Simulation summary

compound  symmetry  system  functional  remark  result
Ge (germanium)  #227  in shear on (001) along [100], other stresses relaxed  PBEsol  -  τ_true at shear strain γ = 1.4% 0.82 GPa; τ_true at shear strain γ = 3.5% 2.04 GPa; τ_true at shear strain γ = 7% 4.04 GPa; τ_true at shear strain γ = 10.5% 5.66 GPa; τ_true at shear strain γ = 14% 6.90 GPa; τ_true at shear strain γ = 17.5% 7.89 GPa
MgO (magnesium monoxide)  #225  in shear on (110) along [1-10], other stresses relaxed  PBEsol  -  τ_true at shear strain γ = 1.4% 1.44 GPa; τ_true at shear strain γ = 3.5% 3.57 GPa; τ_true at shear strain γ = 7% 6.87 GPa; τ_true at shear strain γ = 10.5% 9.70 GPa; τ_true at shear strain γ = 14% 11.9 GPa
Ta (elemental tantalum)  #229  in shear on (110) along [001], other stresses relaxed  PBEsol  past the first instability in r2SCAN  τ_true at shear strain γ = 17.5% 10.6 GPa; τ_true at shear strain γ = 21% 12.4 GPa; τ_true at shear strain γ = 24.5% 14.1 GPa; τ_true at shear strain γ = 28% 15.8 GPa; τ_true at shear strain γ = 31.5% 17.0 GPa; τ_true at shear strain γ = 35% 17.4 GPa
C (carbon)  #227  in shear on (001) along [100], other stresses relaxed  r2SCAN  -  τ_true at shear strain γ = 1.4% 8.26 GPa; τ_true at shear strain γ = 3.5% 20.6 GPa; τ_true at shear strain γ = 7% 40.7 GPa; τ_true at shear strain γ = 10.5% 59.8 GPa; τ_true at shear strain γ = 14% 77.7 GPa; τ_true at shear strain γ = 17.5% 93.8 GPa
AlN (aluminium nitride)  #186  ordered alloy with B substituting for 1 of 8 Al atoms, wurtzite structure, neutral Al7BN8 cell of symmetry P3m1, in shear on (10-10) along [-12-10], other stresses relaxed  r2SCAN  past the peak, where the crystal may have given way  τ_true at shear strain γ = 13% 12.5 GPa
BaTiO3  P4mm  tetragonal perovskite structure, in shear on (010) along [100], other stresses relaxed  RPBE  in r2SCAN the structure is unstable, or nearly so, even before it's strained  τ_true at shear strain γ = 1.4% 1.46 GPa; τ_true at shear strain γ = 3.5% 3.66 GPa; τ_true at shear strain γ = 7% 7.24 GPa; τ_true at shear strain γ = 8.8% 8.92 GPa; τ_true at shear strain γ = 10.5% 10.4 GPa; τ_true at shear strain γ = 14% 12.5 GPa
GaAs (gallium monoarsenide)  #216  under a constant hydrostatic pressure of 8 GPa, in shear on (111) along [11-2], other stresses relaxed, stress and strain counted from the hydrostatic state  PBEsol  -  τ_true at shear strain γ = 1.4% 0.49 GPa; τ_true at shear strain γ = 3.5% 1.18 GPa; τ_true at shear strain γ = 7% 2.18 GPa; τ_true at shear strain γ = 10.5% 2.99 GPa; τ_true at shear strain γ = 14% 3.62 GPa; τ_true at shear strain γ = 17.5% 4.01 GPa
Si (elemental silicon)  #227  ordered alloy with Be substituting for 1 of 16 Si atoms, neutral Si15Be cell of symmetry F-43m, in shear on (111) along [11-2], other stresses relaxed  RPBE  -  τ_true at shear strain γ = 36.8% 7.07 GPa; τ_true at shear strain γ = 38.5% 6.87 GPa
Al3Sc (scandium trialuminide)  #221  L12 structure, in shear on (111) along [1-10], other stresses relaxed  PBEsol  -  τ_true at shear strain γ = 1.4% 1.11 GPa; τ_true at shear strain γ = 3.5% 2.70 GPa; τ_true at shear strain γ = 7% 4.97 GPa; τ_true at shear strain γ = 10.5% 6.43 GPa; τ_true at shear strain γ = 14% 7.13 GPa; τ_true at shear strain γ = 17.5% 7.60 GPa
GaN (gallium mononitride)  #186  wurtzite structure, under a constant hydrostatic pressure of 8 GPa, in shear on (0001) along [1-100], other stresses relaxed, stress and strain counted from the hydrostatic state  r2SCAN  -  τ_true at shear strain γ = 1.4% 1.35 GPa; τ_true at shear strain γ = 3.5% 3.36 GPa; τ_true at shear strain γ = 7% 6.65 GPa; τ_true at shear strain γ = 10.5% 9.71 GPa; τ_true at shear strain γ = 14% 12.5 GPa; τ_true at shear strain γ = 17.5% 15.0 GPa
InP (indium monophosphide)  #216  ordered alloy with S substituting for 1 of 8 P atoms, neutral In8P7S cell of symmetry F-43m, in shear on (111) along [11-2], other stresses relaxed  PBEsol  -  τ_true at shear strain γ = 1.4% 0.26 GPa; τ_true at shear strain γ = 3.5% 0.61 GPa; τ_true at shear strain γ = 7% 1.08 GPa; τ_true at shear strain γ = 10.5% 1.44 GPa; τ_true at shear strain γ = 14% 1.69 GPa; τ_true at shear strain γ = 17.5% 1.87 GPa
MoSi2 (moly disilicide)  #139  C11b structure, under a constant hydrostatic pressure of 8 GPa, in shear on (110) along [1-11], other stresses relaxed, stress and strain counted from the hydrostatic state  PBEsol  -  τ_true at shear strain γ = 21% 31.3 GPa; τ_true at shear strain γ = 24.5% 32.4 GPa; τ_true at shear strain γ = 28% 32.0 GPa; τ_true at shear strain γ = 31.5% 28.8 GPa